Computed values

With r2SCAN, we obtain for Sn4SbTe2 [#166] (spin-unpolarized) a density of 6.01 g/cm³, an E_coh of 2.98 eV per atom and a density of states at the Fermi level of 0.364 per eV per atom.

Calculations on Li4Ca3Si2N6 [#12] with r2SCAN yield a formation energy per atom of -1.16 eV per atom.

Calculations on CuAlSeS [#24] with HSE06 yield a formation energy per atom of -0.89 eV per atom.

With r²SCAN+rVV10, we obtain for Ba2SiSe2S2 [#11] a magnetic moment per atom of 0.00 μB/atom.

Calculations on the (001) NaWS4 surface [#3] with r²SCAN+rVV10 yield a γ_surf of 0.11 J m⁻².

Calculations on Ta4W2AuTe [Cmcm] with r2SCAN yield an area-weighted mean surface energy from the Wulff construction of 0.95 J m⁻², a fraction of the Wulff shape covered by the predominant {hkl} family of 66 %, an ECS flatness of 3.98, an elongation of the Wulff shape of 1.01, a sphericity (Wulff construction) of 0.67 and a formation energy at a particle size of 5 nm of 0.106 eV per atom.

With r²SCAN+rVV10, we obtain for EuGe15SiTe31 [#1] (remark: the magnetic order is undecided) a magnetic moment per atom of 0.15 μB/atom.

Calculations on Li6AcSb3 [#166] with r2SCAN yield a formation energy per atom of -0.91 eV per atom.

With r2SCAN, we obtain for the (110) YHf2Re6 surface [#141] a WF of 3.95 eV.

With r²SCAN+rVV10, we obtain for GdAgHg6Cd4Te4Se8 [P1] (remark: the magnetic order is undecided) a magnetic moment per atom of 0.29 μB/atom.

Calculations on BeThN2 [#62] with r²SCANh yield an average volume per atom of 12.8 Å3/atom.

Calculations on a neutral O-site vacancy (V_O) in Mn2Sc3AlO8 [#198] with r²SCAN+U yield a net moment change per monovacancy (ΔM_vac) of 0.00 Bohr magnetons.

Calculations on BeGaSiN3 [C222] with r2SCAN yield an average volume per atom of 9.3 Å3/atom.

Calculations on Sc3Ti4WN8 [I4/mmm] with r2SCAN yield a formation energy per atom of -1.79 eV per atom.

With r2SCAN, we obtain for ordered Rb0.5K0.5TaO3 [#225] a shear modulus of 137 GPa and a modulus of elasticity in tension of 337 GPa.

Calculations on BaSc4Nb2Te4 [#123] with r²SCAN+rVV10 yield a density of 5.58 g/cm³, an energy above the convex hull of competing phases of 189 meV per atom, an E_coh of 4.80 eV per atom and a density of states at the Fermi level of 0.46 per eV per atom.